Simulation summary

1. amorphous Si₃N₄ surface with 4.3 NH₂ and 4.3 NH groups per nm², surface Si atom (bonded to 3 N, and to Br of the adsorbate; 1.3 Å below the adsorbate-free surface's top heavy atom) beside reacted HfBr4 (split into Br3Hf (on N) and Br (on Si)), coverage 0.86 per nm²: r²SCAN+rVV10 (remark: one small patch, and a learned potential made the glass; the surface is metastable, as it has a lower form; other products may be lower) shortest Si–N bond 1.71 Å, maximum Si–N bond length 1.73 Å, length of the Si-Br bond to the adsorbed species 2.26 Å